Computed values

CrTiCN in R3m, -1% biaxial strain in the (0001) plane / optB88-vdW (remark: doubtful) / magnetization M 0.4 μ_B/atom
MnFePt6 in P4/mmm / DFT-PBE / magnetization M 1.1 μ_B/atom
rhombohedral BiFeO3 in R3c, +3% uniaxial strain along [0001], other dimensions held / DFT-r2SCAN (remark: not the ground state) / magnetization M 1.0 μ_B/atom; vs experimental value: BiFeO3 (perovskite): saturation moment per atom = 0.01 μB (in a saturating field, 5 K, weak ferromagnetism of canted antiferromagnet, epitaxial film, SQUID magnetometry)
Fe5Co3PtNi in Amm2, +2% biaxial strain in the (001) plane / DFT-PBEsol / magnetization M 1.8 μ_B/atom